Calculated properties

When the gas-phase reaction Zn(C2H5)2 → ZnH(C2H5) + C2H4 is calculated with PBE0-D3(BJ), the imaginary frequency of the transition state (magnitude) is 772 cm^-1, the C-H bond length in the transition state (breaking bond) is 1.673 angstrom, the Zn-C bond length in the transition state (breaking bond) is 2.099 angstrom and the Zn–H distance in the transition state, forming bond is 1.663 angstrom.